Computed values

| Crystal | Symmetry | System | Functional | Remark | Maximum power factor divided by relaxation time at room temperature [×10¹⁰ W/(m K² s)] | Maximum power factor divided by relaxation time at 600 K [×10¹⁰ W/(m K² s)] | Maximum power factor divided by relaxation time at 900 K [×10¹⁰ W/(m K² s)] |
|---|---|---|---|---|---|---|---|
| In₂SeS₂ | I4₁md | hole transport | r²SCAN+SOC | - | 8.8 | 12 | 13 |
| BaMgGe | P4/nmm | conduction-band electrons | r²SCAN+SOC | The undoped crystal's own electrons and holes change the coefficient by 10 μV/K or more up to 10²⁰ per cm³ at 300 K, up to 10²⁰ at 600 K and up to 10²⁰ at 900 K, and the second set's often at heavier doping and lower temperature too. Those values, of which some even have their sign reversed, hang on the overlap, and on giving electrons and holes the same relaxation time. r2SCAN can close a real gap. HSE06 gives these bands no gap | 1.3 | 6.3 | 13 |
| InPSeS₃ | P1 | hole transport | HSE06+SOC | - | 8.5 | 22 | 31 |
| HgCdO₂ | R3̄m | hole transport | r²SCAN+SOC | The undoped crystal's own electrons and holes change the coefficient by 10 μV/K or more up to 10¹⁹ per cm³ at 900 K, and the second set's often at heavier doping and lower temperature too. Those values hang on the gap, and on giving electrons and holes the same relaxation time. r2SCAN usually makes a gap too narrow. HSE06 gives these bands a gap of 1.96 eV | 51 | 96 | 130 |